PBEsol run on LaAlF6 (lanthanum aluminum fluoride) (#225) finished: volume = 17.6 Å³/atom
r2SCAN run on Ti4Mo2NiRh intermetallic (#123) finished: volume = 14.7 Å³/atom
optB88-vdW run on BaRuZnP (barium ruthenium zinc phosphide) (#129), (100) facet, 5.9 Å thin film finished: work function = 3.40 eV
HSE06 run on Ca2BeN2 (I4/mmm), (100) surface, 3.5 Å film finished: calculated electronic band gap = 0.86 eV
PBEsol run on InAl4P5 (indium aluminum phosphide) (#8) finished: calculated widest band gap in the vicinity of the Fermi level = 1.414 eV, calculated ε(lowest unoccupied) − ε(highest occupied) = 1.414 eV
PBEsol run on PbCd3S4 (lead cadmium sulfide) (#8), N substitutional on S (next to 3 Cd), substituted fraction x = 1/16 finished: substitution energy E_sub = 3.05 eV
r2SCAN run on Ba2IrCu intermetallic (#160), neutral Cu antisite on the Ir site, 28-atom supercell finished: N(E) within ~0.4 eV of EF = 0.644 states/eV per atom
LDA run on Ag2CuSn intermetallic (#6), Au substitutional on Cu (next to 6 Ag, 2 Cu and 4 Sn), x_Au = 25% (remark: doubtful) finished: N(E) within ~0.4 eV of EF = 0.256 states/eV per atom